* Pt2B(010) surface (No. 58), film thickness 13.9 Å: r²SCAN surface energy σ 2.1 J m-2
* Ti3Ta2Ru4Co (P4mm), (110) surface, 8.6 Å film: r²SCAN surface energy σ 2.3 J m-2